Computed values

1. oxygen vacancy near the a-ZrO₂/a-Al₂O₃ interface, within a-ZrO₂, 4.2 Å beyond interface 1, first shell of 3 Zr: HSE (remark: one site in one model; this method missed its lab check) isotropic 91Zr hyperfine splitting constant of the atom bearing the most spin density, in the -1 charge state 26.3 MHz
2. O vacancy with added F near the interface of orthorhombic Hf0.5Zr0.5O2(100) on amorphous SiO2, 0.3 Å beyond interface 1, inside orthorhombic Hf₀.₅Zr₀.₅O₂: HSE (remark: one site in one model; this method missed its lab check) isotropic 91Zr hyperfine splitting constant of the atom bearing the most spin density, in the 0 charge state 130.5 MHz